DFT results

According to DFT-r2SCAN, cubic Ag [Fm-3m, no. 225] (in shear on (110) along [1-10], other stresses relaxed) has a separation of the neighboring silver atoms pulled apart most when sheared to 0% strain of 2.903 Å, a separation of the neighboring silver atoms pulled apart most when sheared to 1.4% strain of 2.914 Å, a separation of the neighboring silver atoms pulled apart most when sheared to 3.5% strain of 2.932 Å, a separation of the neighboring silver atoms pulled apart most when sheared to 7% strain of 2.964 Å, a separation of the neighboring silver atoms pulled apart most when sheared to 10.5% strain of 3.000 Å and a separation of the neighboring silver atoms pulled apart most when sheared to 12.2% strain of 3.019 Å.